When Ga on Si's site next to Ti on Si's site in 4H-SiC (P63mc) (4H polytype, charge 0, spin 1/2, on the hexagonal site of Si and the quasi-cubic site of Si, about Cs symmetry, nucleus: Si with 4 C at 1.88 to 1.90 Å, 1.88 Å from the atom with the most spin, mean of 2 alike) is calculated with PBEsol on HSE06 geometries (remark: probably depends on the cell's size; rough, as it's sensitive to the k-mesh; the isotropic part lacks core polarization), the ²⁹Si isotropic hyperfine coupling constant is 7.79 MHz and the anisotropic ²⁹Si hyperfine constant b (A∥ = a + 2b) is -1.87 MHz.